Calculated properties

| Formula | Space group | Method | Remark | Result |
|---|---|---|---|---|
| barium gallium tin sulfide BaGa2SnS6 | P1, no. 1 | HSEsol | - | total magnetic moment per atom 0.0 μB/atom |
| cesium tantalate | R3m, no. 160 | HSE06 | - | calculated electronic band gap 4.7 eV |
| Ba2NiIrO6 | Fm-3m | r²SCAN+U | - | theoretical density 7.89 g/cm³; E_hull (compound itself excluded from the hull) -27 meV atom⁻¹ |
| sodium cadmium molybdenum fluoride Na2Cd3Mo3F18 | C2, no. 5 | r²SCAN+U | the magnetic order is undecided | maximum local moment m_max 1.72 μB; volume magnetization μ0M 0.00 T; energetic preference for ferromagnetism over the lowest-lying alternative ordering 0.0 meV per magnetic atom |
| barium strontium iodide BaSrI4 | Pca21, no. 29 | HSEsol | - | calculated electronic band gap 4.8 eV |
| LiAl2Cr3O8 | R3m | r²SCAN+U | - | maximum local moment m_max 2.38 μB; volume magnetization μ0M 0.00 T; energetic preference for ferromagnetism over the lowest-lying alternative ordering -40 meV per magnetic atom |
| titanium manganese cobalt antimonide Ti2MnCo3Sb3 | Imm2, no. 44 | PBE | - | theoretical density 7.53 g/cm³; E_hull (compound itself excluded from the hull) 40 meV atom⁻¹; energy of cohesion 4.61 eV atom⁻¹; electronic density of states at the Fermi level N(EF) 0.41 per eV per atom |
| LiC3I | P3, no. 143 | r²SCAN+rVV10 | - | total magnetic moment per atom 0.0 μB/atom |